Calculated properties

According to r2SCAN, an O atom (bonded to 2 In and 2 Zn; 3.86 Å from the defect) at interstitial H (charge -1; as H on metal; nearest metals Zn at 1.9 Å, In at 1.9 Å, In at 2.1 Å, In at 3.1 Å and In at 3.2 Å) in In-Ga-Zn oxide (amorphous, 3:1:1 metal atomic ratio) (remark: such values missed their lab check; a learned potential made the glass; usually not the lowest form at this charge; includes a lasting rearrangement of the glass) has a ¹⁷O QCC (C_Q) of 1.51 MHz and a quadrupole asymmetry parameter η of 0.61.

At the HSE06 on r2SCAN geometries level, an O atom (bonded to 3 In; 3.99 Å from the defect) at an O vacancy holding two H (charge +2; as one H on metal and a hydroxyl; the missing O was bonded to 2 Ga and 1 Zn; nearest metals Ga at 1.8 Å, Ga at 1.9 Å, Zn at 2.6 Å, Ga at 2.9 Å and Ga at 3.7 Å) in In-Ga-Zn oxide (amorphous, 1:4:1 metal atomic ratio) (remark: such values missed their lab check; a learned potential made the glass) shows a ¹⁷O QCC (C_Q) of 4.99 MHz.

At the LAK on r2SCAN geometries level, an O atom (bonded to 2 In and 1 Ga; 2.84 Å from the defect) at an O vacancy holding two H (charge +2; as one H on metal and a hydroxyl; the missing O was bonded to 2 In and 2 Ga; nearest metals Ga at 1.7 Å, In at 2.3 Å, In at 2.4 Å, Ga at 2.6 Å and In at 3.5 Å) in In-Ga-Zn oxide (amorphous, 3:2:1 metal atomic ratio) (remark: such values missed their lab check; a learned potential made the glass) shows a ¹⁷O QCC (C_Q) of 5.49 MHz.

According to r2SCAN, an O atom (bonded to 3 Zn at 1.90 to 1.94 Å) in In-Ga-Zn oxide (amorphous, 1:1:4 metal atomic ratio) (defect-free, quenched sample 5) (remark: such values missed their lab check; a learned potential made the glass) has a ¹⁷O QCC (C_Q) of 3.64 MHz and a quadrupole asymmetry parameter η of 0.68.

According to HSE06 on r2SCAN geometries, an O atom (bonded to 2 In and 2 Ga at 1.90 to 2.38 Å) in amorphous indium gallium oxide with an atomic In:Ga ratio of 1:2 (defect-free, quenched sample 6) (remark: such values missed their lab check; a learned potential made the glass) has a ¹⁷O QCC (C_Q) of -2.36 MHz.

According to LAK on r2SCAN geometries, an O atom (bonded to 1 Ga and 3 Zn; to 1 Ga and 2 Zn without the defect; 3.55 Å from the defect) at interstitial H (charge +1; as a hydroxyl; nearest metals Zn at 2.5 Å, Ga at 2.5 Å, Zn at 2.5 Å, Zn at 2.6 Å and Zn at 2.7 Å) in amorphous gallium zinc oxide with an atomic Ga:Zn ratio of 1:5 (remark: such values missed their lab check; a learned potential made the glass) has a ¹⁷O QCC (C_Q) of 2.86 MHz.

At the LAK on r2SCAN geometries level, an O atom (bonded to 1 In and 3 Zn; 3.34 Å from the defect) at interstitial H (charge -1; as a hydroxyl; nearest metals Zn at 2.5 Å, In at 2.5 Å, Zn at 2.6 Å, In at 2.7 Å and Zn at 2.7 Å) in amorphous In-Zn oxide (In:Zn = 1:3) (remark: such values missed their lab check; a learned potential made the glass; it may ionize in a larger cell; metals trap two of the electrons, and in HSE06 such forms are almost never as stable as charge +1) shows a ¹⁷O QCC (C_Q) of 3.30 MHz.

According to r2SCAN, an O atom (bonded to 2 In and 1 Ga; 2.82 Å from the defect) at an O vacancy (charge +2; the missing O was bonded to 4 In; nearest metals In at 2.1 Å, In at 2.2 Å, In at 2.4 Å, In at 2.7 Å and In at 3.2 Å) in amorphous indium gallium oxide with an atomic In:Ga ratio of 2:1 (remark: such values missed their lab check; a learned potential made the glass; the sign means little, as η is near 1) has a ¹⁷O QCC (C_Q) of -5.40 MHz and a quadrupole asymmetry parameter η of 0.95.